Calculated properties

hybrid DFT (HSE06) run on monoclinic HfO2 (space group P21/c), S on O's site next to Zr on Hf's site, charge +1, spin 1/2, on the O site with 3 Hf at a mean 2.08 Å, about C1 symmetry, nucleus: S with 2 O at 2.35 to 2.58 Å, 3 Hf at 2.43 to 2.78 Å and 1 Zr at 2.89 Å, part of the defect and with the most spin (remark: this charge is never the stable one; the isotropic part lacks core polarization) finished: isotropic ³³S hyperfine coupling a = 27.7 MHz, axial ³³S hyperfine coupling b (A∥ = a + 2b) = 58.7 MHz
HISS run on interstitial H in amorphous In-Hf-Zn oxide (In:Hf:Zn = 3:1:2), 145-atom sample no. 1 (remark: a learned potential made the glass; the activation energy is too high, to judge by measurements on In-Ga-Zn oxides) finished: long-range migration barrier from the deepest site (charge +1) = 1.15 eV
r²SCAN ΔSCF on r²SCAN+rVV10 geometries run on bare rutile TiO2(110), Cl atom (bonded to Ti of the surface) of reacted SiMe3Cl (split into C3H9Si (on O) and Cl (on Ti)), coverage 0.87 per nm² (remark: not checked against measurements; other products may be lower) finished: core-level Cl 2p3/2 binding-energy shift (relative to Cl bonded to Si in gaseous SiMe3Cl) = -1.42 eV, initial-state part of the Cl 2p3/2 shift (relative to Cl bonded to Si in gaseous SiMe3Cl) = 0.64 eV, final-state (screening) part of the Cl 2p3/2 shift (relative to Cl bonded to Si in gaseous SiMe3Cl) = -2.06 eV
BEEF-vdW on rev-vdW-DF2 geometries run on clean Rh(111) single-crystal surface, ordered monolayer of the sulfonic acid C4H10O3S (R-SO3H → RSO3* + ½ H2, R = butyl), areal density 3.22 nm⁻², 1-molecule supercell (remark: this kind of calculation missed its lab check; such changes were mostly too negative) finished: change in work function on coating = -1.96 eV
r²SCAN on HSE06 geometries run on Si, gold on a lattice site adjacent to iron at an interstitial site, charge -1, spin 2, about Cs symmetry, nucleus: Si with 4 Si at 2.33 to 2.43 Å and 1 Fe at 2.41 Å, 2.41 Å from the atom with the most spin, mean of 2 alike (remark: the ground state is unsure) finished: net spin on the atom (in its Voronoi cell) = 0.066 electrons
r²SCAN+rVV10 run on α-cristobalite SiO₂(101) with a single-silanol surface concentration of 4.9 × 10¹⁴ cm⁻², reaction O-SnCl3* + H2O → O-SnCl2(OH)* + HCl (co-reactant's ligand exchange; following O-H* + SnCl4 → O-SnCl3* + HCl; the grafted Sn is bonded to one O of the surface), simulation box cross-sectional area: 1.63 nm2 finished: length of the new Sn-O bond in the product = 1.95 Å, length of the new H-O bond in the product = 0.98 Å
dielectric-dependent range-separated hybrid r²SCAN run on Si on Se's site in free-standing monolayer GaSe (remark: the defect holds the carrier little better than the perfect sheet does; such values missed their lab check) finished: transition level above valence band (+2/+1) = -0.32 eV, transition level below conduction band (+2/+1) = 4.06 eV, transition level relative to the vacuum level (+2/+1) = -7.11 eV
r²SCAN + T-matrix and Boltzmann transport run on rutile SnO₂, chromium on the tin site, neutral defect with 2 unpaired electrons, concentration 1 × 10²⁰ cm⁻³ (remark: this method missed its lab check; leaves out scattering by the defect's spin or reorientation) finished: lattice thermal conductivity at 300 K (perpendicular to c) = 34.5 W/(m K), lattice thermal conductivity at 300 K (along c) = 48.4 W/(m K)
DFT (r2SCAN) run on V₂AlC (space group P6₃/mmc), tungsten diffusing by the vacancy mechanism, substituting for Al, as a complex with a vacant Al site finished: magnetic moment of W (in the lowest state) = 0 μB, relaxation volume (in the lowest state) = -0.2 Å³, shortest W-V distance (in the lowest state) = 2.71 Å, shortest W-Al distance (in the lowest state) = 2.85 Å
HSE06 ΔSCF on r²SCAN geometries run on amorphous InZnO_x (In/Zn = 1/1), In atom (with a share of the trapped electrons; neighbours O at 2.14, 2.18, 2.25 and 2.38 Å; nearest metal In at 3.00 Å; 1.71 Å from the defect) at an O vacancy with one H 2.2 Å away (charge -1; as H on metal; the missing O was bonded to 2 In and 1 Zn; the metals nearest to the vacant site are Zn at 1.7 Å, In at 1.7 Å, In at 1.9 Å, Zn at 3.1 Å and Zn at 3.5 Å) (remark: not checked against measurements; a learned potential made the glass; it may ionize in a larger cell; metals trap two of the electrons, and in HSE06 such forms are almost never as stable as charge +1; without the cell's charged background, about 0.2 eV higher per unit of positive charge) finished: core-level In 3d binding-energy shift (relative to its element's mean in the defect-free film) = -0.47 eV
DD-PBE0 on HSE06 geometries run on cubic Y2O3 (space group Ia-3), Ge on Y's site next to Ge on Y's site, charge +1, spin 1/2, on the Y site with 6 O at a mean 2.28 Å and the Y site with 6 O at a mean 2.28 Å, about C1 symmetry, nucleus: Ge with 3 O at 1.82 to 1.89 Å, part of the defect and with the most spin (remark: this charge is never the stable one; the isotropic part lacks core polarization) finished: isotropic ⁷³Ge hyperfine coupling a = -803 MHz, axial ⁷³Ge hyperfine coupling b (A∥ = a + 2b) = -17.1 MHz
r²SCAN on r²SCAN+rVV10 geometries run on bare m-ZrO₂(-111) surface, C atom (bonded to 3 H and N; C-N 1.46 Å; one of 7 alike) of intact adsorbed Ti(NMe2)4, adsorption density 0.75 nm⁻² finished: Bader charge of C (ground state) = 0.33 e, Bader charge of C (with the core hole, counting its charge) = -0.77 e, adsorbate's gain of Bader electrons with the core hole (which overstates the charge transfer) = 0.15, range of the initial-state C 1s shifts over the like atoms (highest less lowest) = 0.33 eV
LDA on r²SCAN+rVV10 geometries run on Pt(111)/w-Al₀.₆₇Sc₀.₃₃N(0001)/Pt(111) capacitor in short circuit, 8 cation planes thick, ordered alloy with zigzag chains of the rarer cation, fcc Pt strained to fit the film, abrupt single-domain model, polarized from bottom to top, with one added N atom in the layer of cation plane 2 from the bottom, one per 55 Å², neutral cell (remark: not checked against measurements) finished: formation energy of the added N (relative to N2 at 0 K, uncorrected) = 2.11 eV
DFT-PBEsol run on uncovered (110) face of molybdenum, band of the Mo-C stretch of C bonded to three Mo and O (one mode per cell) at the reacting site after the step Ru(dmbd)(CO)3 → Ru(dmbd)(CO)2* + CO* (dmbd = 2,3-dimethylbutadiene), computational cell 1.1 nm² in area (remark: the product may have lower forms) finished: mean length of the stretching bonds = 2.145 Å
DFT (r2SCAN) run on InGaZnO₄ with an amorphous structure, O atom (bonded to 2 In and 1 Zn; 3.67 Å from the defect) at an O vacancy with one H 4.0 Å away (charge -1; as H on metal; the missing O was bonded to 1 In, 1 Ga and 1 Zn; the metals nearest to the vacant site are Ga at 1.4 Å, In at 1.7 Å, Zn at 2.2 Å, Zn at 3.3 Å and In at 3.5 Å) (remark: such values missed their lab check; a learned potential made the glass; metals trap two of the electrons, and in HSE06 such forms are almost never as stable as charge +1) finished: quadrupole coupling C_Q of ¹⁷O = 4.59 MHz, field-gradient asymmetry η = 0.81
PBEsol (partly with r²SCAN force constants) + T-matrix run on alpha-Al₂O₃, tin on the aluminum site, charge state +1 (remark: not checked against measurements; the defect's scattering is probably a little low; a charged defect's resonance can depend on the cell's size) finished: lowest resonant phonon-scattering frequency (sharp or broad, from the scattering phase shifts) = 4.6 THz
r²SCAN+rVV10 run on bare Ge(111), with adatoms and rest atoms (2×2), etch step PF3(g) → F (on 1 Ge) + PF2 (on 1 Ge) (PF3 breaking its P-F bond), simulation box with 1.66 nm² in-plane area (remark: so low a frequency is only rough) finished: lower bound on the transition state's imaginary frequency = 169 cm-1
DFT (r2SCAN) run on amorphous 1:3:2 indium-gallium-zinc oxide, O atom (bonded to 3 Ga and 1 Zn; 2.67 Å from the defect) at interstitial H (charge +1; as a hydroxyl; nearest metals Ga at 2.3 Å, Ga at 2.4 Å, Zn at 2.5 Å, Zn at 2.9 Å and Ga at 3.1 Å) (remark: such values missed their lab check; a learned potential made the glass; includes a lasting rearrangement of the glass) finished: quadrupole coupling C_Q of ¹⁷O = 2.59 MHz, field-gradient asymmetry η = 0.63
r²SCAN+rVV10 run on unsupported orthorhombic GeO₂(100) film (α-PbO₂ type, Pbcn, 12 cation layers), indexing cell: 4.3 × 5.3 × 4.8 Å, adsorbates: none (remark: not checked against measurements; the k-mesh can miss a band edge) finished: ionisation energy (mean of both faces) = 8.79 eV, electron affinity (mean of both faces) = 6.42 eV, theoretical band gap (counting any surface states) = 2.37 eV
PBEsol ΔSCF on HSE06 geometries run on HfO₂ (monoclinic, (001) orientation) on SiO₂ (amorphous), Hf atom (bonded to 4 O at 1.94 to 2.23 Å and 1 Hf at 3.23 Å; 1.7 Å from the defect's centre; 1.0 Å into the monoclinic HfO2 from the interface) at an O vacancy (charge 0; 0.8 Å into the monoclinic HfO2 from the interface) in a stack (remark: atoms' shifts narrowly missed their lab check; one small model of the interface; the frozen core made Hf's shifts 21% too large in test molecules) finished: core-level Hf 4f binding-energy shift (relative to the same atom without the defect) = -0.39 eV, initial-state part of the Hf 4f shift (relative to the same atom without the defect) = 0.00 eV, final-state (screening) part of the Hf 4f shift (relative to the same atom without the defect) = -0.39 eV
DFT (LDA) run on HfSSe-on-ZrS₂ bilayer, with the HfSSe layer ordered S-Hf-Se upward, going from AbC AcB to AbC BaC stacking by sliding, stacking notation starts at the bottom, capitals mark anions, common in-plane lattice imposed on the layers (remark: not checked against measurements) finished: lattice constant = 3.613 Å, change in the electrostatic potential step (vacuum above minus below) = -108.0 mV, switchable 2D polarization (half the magnitude of the change in the vertical dipole per area) = 0.478 pC/m, sliding barrier (out of AbC AcB stacking) = 11.36 meV per unit cell, sliding barrier per area (out of AbC AcB stacking) = 1.005 meV/Å², sliding barrier (out of AbC BaC stacking) = 9.33 meV per unit cell
ωB97M-V/SMD//B3LYP-D4 run on Si(SiH₃)F₂-H + OH⁻ + N(CH₃)₄⁺ (aq), Si-H bond cleavage (Si cluster), microsolvated by 3 additional H2O, c(preassociated etchant) = 1 mol/L, associative path (remark: this method missed its lab check; no saddle was found, so a constrained structure stands in for it; in ωB97M-V/SMD it lies below a neighboring minimum, so is no barrier from that side) finished: Gibbs energy of the second transition state relative to the separated reactants (Si-H breaks, 25 °C) = -0.2 kJ/mol
rev-vdW-DF2 run on C₂H₅ adsorbed on the Ru(0001) surface with 4.9 preadsorbed C₂H₅ per nm², slab area 1.02 × 10⁻¹⁴ cm² per cell (remark: the layer has a lower arrangement that the search missed) finished: net Bader charge on the adsorbate = -0.29 e, work function change on adsorption = -0.04 eV, highest harmonic wavenumber of the adsorbate = 2991 cm-1
r²SCAN-D4//ωB97X-D3(BJ) run on gaseous NiOCl2 (remark: the singlet is spin-contaminated, so the true gap may be twice this) finished: energy of the singlet relative to the quintet = 58.9 kJ/mol